Calculated properties

compound, space group, theory, remark, elastic Debye temperature θ_D [K]
tetragonal Sn3PbSeS3, P4/mmm, PET-OMat-S (machine-learned potential), -, 229.8
monoclinic ordered NiSi0.25Ge0.75, P21/m, PET-OMat-S (machine-learned potential), -, 381.0
cubic ordered GeTe0.25S0.75, Pm-3m, PET-MAD-S 1.6 (machine-learned potential), -, 310.1
tetragonal Ba2SrCaTi4O12, I4/mmm, MACE-MPA-0 (machine-learned potential), -, 619.8
orthorhombic In3Al2As2Sb3, Imm2, SevenNet-l3i5 (machine-learned potential), -, 202.3
orthorhombic BaSrTiSnO6, Pmm2, MACE-MPA-0 (machine-learned potential), -, 502.9
Al4BSb5, Imm2, PET-MAD-S 1.6+D3(BJ) (machine-learned potential), -, 307.0
monoclinic In4NPAs2, Cm, DFT (PBE), doubtful, 253.0